DFT results

Compound, Symmetry, Case, Method, Remark, a_iso(⁷³Ge) [MHz], Anisotropic ⁷³Ge hyperfine coupling constant b (A∥ = a + 2b) [MHz]
diamond-cubic germanium, Fd3̄m, "Sn_Ge–Hᵢ complex, at the measured lattice, charge 0, spin 1/2, about C3v symmetry, nucleus: Ge with 1 H at 1.64 Å, 3 Ge at 2.45 Å and 1 Sn at 2.84 Å, 2.84 Å from the atom with the most spin", DD-PBE0 on HSE06 geometries, "this charge is never the stable one; sensitive to the k-mesh; rough, as it's sensitive to the k-mesh; the isotropic part lacks core polarization", 4.70, 0.64
rutile GeO2, P42/mnm, "Tc on Ge's site, charge 0, spin 3/2, about D2h symmetry, nucleus: Ge with 6 O at 1.88 to 1.90 Å, 3.45 Å from the atom with the most spin, mean of 4 alike", HSE06, the isotropic part lacks core polarization, -2.04, -0.13
zinc-blende SiGe, F4̄3m, "Mn_Si defect, an ordered alloy, charge -2, spin 5/2, about Td symmetry, nucleus: Ge with 3 Si at 2.37 Å and 1 Mn at 2.46 Å, 2.46 Å from the atom with the most spin, mean of 4 alike", r2SCAN on HSE06 geometries, a mean over unlike nuclei or directions; the isotropic part lacks core polarization, 4.47, 0.02
C, Fd-3m, "B on C's site next to Ge on C's site, charge 0, spin 1/2, about C3v symmetry, nucleus: Ge with 3 C at 1.78 Å and 1 B at 1.86 Å, part of the defect, 1.86 Å from the atom with the most spin", HSE06, the isotropic part lacks core polarization, -55.1, -23.7
monoclinic ZrO2, P21/c, "Ge on Zr's site next to Ta on Zr's site, charge 0, spin 1/2, about C1 symmetry, nucleus: Ge with 3 O at 1.84 to 1.86 Å, part of the defect and with the most spin", DD-PBE0 on HSE06 geometries, this charge is never the stable one; the isotropic part lacks core polarization, -1049, -15.3